r2SCAN+rVV10 gives Ca4AsSe2Cl in I4/mmm a volume of 26 Å³/atom.

r²SCAN gives ErSi2 in #63 a volume of 19 Å³/atom.

r2SCAN+rVV10 gives MgCdBr4 in C2/m a volume of 28 Å³/atom.

r²SCAN predicts that RaMg2OsH8 in #131 has a volume of 12 Å³/atom.

r2SCAN+rVV10 predicts that SbPO2F6 in #2 has a volume of 14 Å³/atom.

r2SCAN+rVV10 gives NbV2Te6 in #12 a volume of 26 Å³/atom.

r2SCAN+rVV10 predicts that K3Al2Sb3 in #63 has a volume of 34 Å³/atom.

r2SCAN+rVV10 gives La4SiBi2 in #122 a volume of 32 Å³/atom.

r²SCAN predicts that Pd3Au2Zn in #65 has a volume of 16 Å³/atom.

r²SCAN predicts that La3Cu7Si4 in #12 has a volume of 17 Å³/atom.

r2SCAN+rVV10 predicts that ThPo2Cl2 in #12 has a volume of 34 Å³/atom.

r²SCAN gives MnPd8Sn2 in #71 a volume of 16 Å³/atom.

r²SCAN gives EuZn2Sn2 in #11 a volume of 24 Å³/atom.

r2SCAN+rVV10 predicts that GaH4Br in #1 has a volume of 17 Å³/atom.

r²SCAN gives ZrMoC2 in #166 a volume of 12 Å³/atom.

r2SCAN+rVV10 gives CSO3ClF3 in P21/c a volume of 14 Å³/atom.

r²SCAN gives W3MoMn8 in P3m1 a volume of 13 Å³/atom.

r²SCAN predicts that Sr2GeAsN in #11 has a volume of 24 Å³/atom.

r²SCAN gives InGa9Al2 in #123 a volume of 18 Å³/atom.

r2SCAN+rVV10 gives C18H36La2O18S6 in #2 a volume of 10 Å³/atom.

r2SCAN+rVV10 gives Pd2AuTe6 in #162 a volume of 25 Å³/atom.

r2SCAN+rVV10 predicts that K3ThCl7 in Cm has a volume of 32 Å³/atom.

r²SCAN predicts that Hf2Co12Si7 in #174 has a volume of 12 Å³/atom.

r2SCAN+U+rVV10 predicts that Li3Tl3VCl8 in #166 has a volume of 24 Å³/atom.